First-principles data

r2SCAN+rVV10 predicts that a C atom (in a molecule with no bond to the surface; bonded to 2 O and C) of intact adsorbed tBuCOOH on α-cristobalite SiO$_2$ (101) with a trimethylsiloxy grafting density of 2.4 nm⁻² and a surface OH density of 2.4 nm⁻² (coverage 0.61 per nm²) (remark: one of several forms of this termination; at best metastable, as a reacted form is lower) has a shortest C–O bond of 1.22 Å, a distance from C to its farthest bonded O neighbor of 1.34 Å, a carbon–carbon bond length of 1.52 Å and a perpendicular height above the outermost heavy atom of the adsorbate-free substrate of -0.3 Å.

r2SCAN+rVV10 gives a C atom (bonded to 2 O and C) of intact adsorbed acetic acid on hydroxylated α-Al2O3(0001), with 5.1 terminal OH and 5.1 bridging OH per nm² (coverage 0.73 per nm²) (remark: a bond of the surface opens) a shortest C–O bond of 1.26 Å, a distance from C to its farthest bonded O neighbor of 1.29 Å, a carbon–carbon bond length of 1.48 Å and a perpendicular height above the outermost heavy atom of the adsorbate-free substrate of 0.7 Å.